## amorphous Al₂O₃ surface with an F coverage of 7.2 nm⁻², reaction Al* + 3 F* + 3 SiCl4(g) → Al vacancy + AlCl3(g) + 3 SiFCl3(g) at a top Al atom (originally bonded to 2 O and 2 F), in-plane supercell area: 1.11 nm2
RPBE//r2SCAN+rVV10 results
remark: r2SCAN+rVV10 missed its lab check on which materials etch; one patch of a glass that a learned potential made; the surface is metastable, as it has a lower form
net reaction energy per atom removed: 0.99 eV

## amorphous HfO₂ surface with an F coverage of 6.7 nm⁻², reaction Hf* + 4 F* + 4 Zn(C2H5)2(g) → Hf vacancy + Hf(C2H5)4(g) + 4 ZnF(C2H5)(g) at a top Hf atom (originally bonded to 5 F and 1 O), in-plane supercell area: 1.19 nm2
rev-vdW-DF2//r2SCAN+rVV10 results
remark: r2SCAN+rVV10 missed its lab check on which materials etch; one patch of a glass that a learned potential made; the surface is metastable, as it has a lower form
net reaction energy per atom removed: 8.23 eV

## fluorine-terminated bixbyite-type In₂O₃(111) with a F surface density of 3.4 nm⁻², reaction In* + 3 F* + NH3(g) → In vacancy + InF3(NH3)(g) at a top In atom (originally bonded to 3 O and 3 F), in-plane supercell area: 1.78 nm2
RPBE//r2SCAN+rVV10 results
remark: not checked against measurements
net reaction energy per atom removed: 2.70 eV

## fluorine-terminated bixbyite-type Y₂O₃(111) with a F surface density of 3.1 nm⁻², reaction Y* + 3 F* + CH4(g) → Y vacancy + YF2(CH3)(g) + HF(g) at a top Y atom (originally bonded to 3 O and 3 F), in-plane supercell area: 1.94 nm2
r2SCAN+rVV10 results
remark: this method missed its lab check on which materials etch
net reaction energy per atom removed: 11.47 eV

## MgF₂(110) facet, reaction Mg* + 2 F* + DME(g) → Mg vacancy + MgF2(DME)(g) (DME = 1,2-dimethoxyethane) at a top Mg atom (originally bonded to 5 F), in-plane supercell area: 1.58 nm2
ωB97M-V//r2SCAN+rVV10 results
remark: not checked against measurements
net reaction energy per atom removed: 4.20 eV

## NiCl2(10-14), reaction Ni* + 2 Cl* + iPrOH(g) → Ni vacancy + NiCl(OiPr)(g) + HCl(g) at a top Ni atom (originally bonded to 5 Cl), 1.44 nm² cell
RPBE//r2SCAN+rVV10 results
remark: r2SCAN+rVV10 missed its lab check on which materials etch
net reaction energy per atom removed: 1.90 eV

## bulk solid SnF₄ in I4/mmm, etch reaction SnF4(s) + 4 Hacac(g) → Sn(acac)4(g) + 4 HF(g)
ωB97M-V//r2SCAN+rVV10 results
remark: only r2SCAN+rVV10 has a lab check's verdict
net reaction energy per atom removed: 2.01 eV

## CoCl2(10-14), reaction Co* + 2 Cl* + 2 C2H6(g) → Co vacancy + Co(C2H5)2(g) + 2 HCl(g) at a top Co atom (originally bonded to 5 Cl), 1.49 nm² cell
r2SCAN+rVV10 results
remark: this method missed its lab check on which materials etch; another spin state is close in energy
net reaction energy per atom removed: 6.64 eV

## InF₃(011̄2) facet, reaction In* + 3 F* + 3 C2H6(g) → In vacancy + In(C2H5)3(g) + 3 HF(g) at a top In atom (originally bonded to 6 F), in-plane supercell area: 1.17 nm2
HSE06-D3(BJ)//r2SCAN+rVV10 results
remark: r2SCAN+rVV10 missed its lab check on which materials etch
net reaction energy per atom removed: 7.40 eV

## β-ZrF₄(1̄11) slab, reaction Zr* + 4 F* + 3 HCl(g) → Zr vacancy + ZrFCl3(g) + 3 HF(g) at a top Zr atom (originally bonded to 6 F), in-plane supercell area: 1.80 nm2
HSE06-D3(BJ)//r2SCAN+rVV10 results
remark: r2SCAN+rVV10 missed its lab check on which materials etch
net reaction energy per atom removed: 2.85 eV

## α-AlF3(01-12) with one added AlF3 unit, reaction Al* + 3 F* + 2 CO(g) → AlF3(CO)2(g) at the added Al atom (originally bonded to 5 F), 1.92 nm² cell
rev-vdW-DF2//r2SCAN+rVV10 results
remark: not checked against measurements
net reaction energy per atom removed: 1.87 eV

## bulk solid CaF₂ in Fm-3m, etch reaction CaF2(s) + 2 HCl(g) → CaCl2(g) + 2 HF(g)
rev-vdW-DF2//r2SCAN+rVV10 results
remark: only r2SCAN+rVV10 has a lab check's verdict
net reaction energy per atom removed: 3.87 eV